compound  method  remark  result
amorphous Ga-Mg-Zn-Sn-O (cation ratio Ga:Mg:Zn:Sn = 43:22:22:13)  r²SCAN with HSE06's shift  a learned potential made the glass  index of refraction at 633 nm 1.898
amorphous Al/Zr-doped SiO2 (17 cation % Al and 7 cation % Zr)  r²SCAN with HSE06's shift  a learned potential made the glass  calculated Tauc optical gap 5.95 eV; index of refraction at 633 nm 1.522
a-Si₀.₈₉B₀.₀₆Al₀.₀₅O₀.₈₇N₀.₇₁  r²SCAN with HSE06's shift  a learned potential made the glass  calculated Tauc optical gap 5.42 eV; index of refraction at 633 nm 1.720
amorphous In-Mg-Si-O (cation ratio In:Mg:Si = 56:26:18)  DFT (r2SCAN)  a learned potential made the glass  εs 11.7
amorphous Al-Ti-Ta-Hf-O (cation ratio Al:Ti:Ta:Hf = 50:25:20:5)  DFT (r2SCAN)  a learned potential made the glass  εs 15.1
amorphous Zn-Sn-Zr-O (cation ratio Zn:Sn:Zr = 47:33:20)  r²SCAN with HSE06's shift  a learned potential made the glass  index of refraction at 633 nm 2.063
amorphous germanium-arsenic-antimony-selenium (25 at.% Ge, 14 at.% As, 17 at.% Sb and 44 at.% Se)  r²SCAN with HSE06's shift  a learned potential made the glass  index of refraction at 1550 nm 3.758
amorphous Ge5Se2S3  r²SCAN+rVV10  a learned potential made the glass  density ρ 4.157 g/cm3; elastic modulus 36.7 GPa; mean coordination number 2.97; average distance between bonded atoms 2.412 Å; ΔEf -0.144 eV atom⁻¹
amorphous germanium-tellurium-selenium-sulfur (17 at.% Ge, 54 at.% Te, 20 at.% Se and 9 at.% S)  DFT (r2SCAN)  a learned potential made the glass  εs 18.6
amorphous Al-B-Si-O (cation ratio Al:B:Si = 67:17:16)  DFT (r2SCAN)  a learned potential made the glass  εs 6.51
amorphous Si94Zn6 oxide  DFT (r2SCAN)  a learned potential made the glass  εs 4.08
amorphous Hf-Sr-O (cation ratio Hf:Sr = 72:28)  DFT (r2SCAN)  a learned potential made the glass  εs 16.6
amorphous Sb38Ge5Te57  r²SCAN with HSE06's shift  a learned potential made the glass  index of refraction at 1550 nm 4.929
amorphous La-Si-Ti-Zr-O (cation ratio La:Si:Ti:Zr = 41:25:25:9)  r²SCAN with HSE06's shift  a learned potential made the glass  calculated Tauc optical gap 4.76 eV; index of refraction at 633 nm 2.000
amorphous Ge-Ti-Nb-Al-O (cation ratio Ge:Ti:Nb:Al = 41:27:26:6)  DFT (r2SCAN)  a learned potential made the glass  εs 12.0
amorphous SiB0.2C1.3 (ρ = 2.400 g/cm³)  r²SCAN with HSE06's shift  a learned potential made the glass; this method failed a lab check: refractive index  index of refraction at 633 nm 2.778
amorphous Ti-Ta-Nb-O (cation ratio Ti:Ta:Nb = 61:33:6)  r²SCAN+rVV10  a learned potential made the glass  density ρ 5.420 g/cm3; elastic modulus 105 GPa; average coordination number of the cations 5.58; average distance between bonded atoms 1.944 Å; ΔEf -3.16 eV atom⁻¹
amorphous Si24.7B10.3La3O47.1N14.9  DFT (r2SCAN)  a learned potential made the glass  εs 6.38
amorphous La-Nb-Ti-O (cation ratio La:Nb:Ti = 47:33:20)  DFT (r2SCAN)  a learned potential made the glass  εs 23.1
amorphous Hf-Nb-O (cation ratio Hf:Nb = 72:28)  DFT (r2SCAN)  a learned potential made the glass  εs 20.2
amorphous Al24.3Zr17.6O30.8N27.3  r²SCAN with HSE06's shift  a learned potential made the glass  calculated Tauc optical gap 3.43 eV; index of refraction at 633 nm 2.238
amorphous Y/Al-doped Ta2O5 (14 cation % Y and 6 cation % Al)  r²SCAN with HSE06's shift  a learned potential made the glass  calculated Tauc optical gap 4.71 eV; index of refraction at 633 nm 2.075
amorphous Si37.8Sr5.2O9.7N47.4  DFT (r2SCAN)  a learned potential made the glass  εs 9.44
amorphous silver-silicon-antimony-selenium (15 at.% Ag, 24 at.% Si, 10 at.% Sb and 51 at.% Se)  DFT (r2SCAN)  a learned potential made the glass  εs 15.0
amorphous Sn-Ga-In-Zn-O (cation ratio Sn:Ga:In:Zn = 54:23:14:9)  r²SCAN with HSE06's shift  a learned potential made the glass  index of refraction at 633 nm 2.049
amorphous Si-doped In2O3 (8 cation % Si)  r²SCAN with HSE06's shift  a learned potential made the glass  index of refraction at 633 nm 2.089
amorphous ITO (Sn:In = 73:27)  DFT (r2SCAN)  a learned potential made the glass  εs 16.3
amorphous germanium-silicon-selenium (36 at.% Ge, 14 at.% Si and 50 at.% Se)  DFT (r2SCAN)  a learned potential made the glass  εs 14.9
amorphous ITZO (In:Sn:Zn = 37:32:31)  r²SCAN+rVV10  a learned potential made the glass  density ρ 6.508 g/cm3; elastic modulus 113 GPa; average coordination number of the cations 5.31; average distance between bonded atoms 2.089 Å; ΔEf -1.72 eV atom⁻¹
amorphous SiC0.46N0.127 (ρ = 2.592 g/cm³)  r²SCAN with HSE06's shift  a learned potential made the glass; this method failed a lab check: refractive index  index of refraction at 633 nm 3.380
amorphous Ge25Sb20Se55  r²SCAN+rVV10  a learned potential made the glass  density ρ 4.856 g/cm3; elastic modulus 21.5 GPa; mean coordination number 2.75; average distance between bonded atoms 2.523 Å; ΔEf -0.155 eV atom⁻¹
amorphous germanium-tellurium-selenium (26 at.% Ge, 45 at.% Te and 29 at.% Se)  r²SCAN+rVV10  a learned potential made the glass  density ρ 4.940 g/cm3; elastic modulus 18.0 GPa; mean coordination number 2.56; average distance between bonded atoms 2.555 Å; ΔEf -0.0454 eV atom⁻¹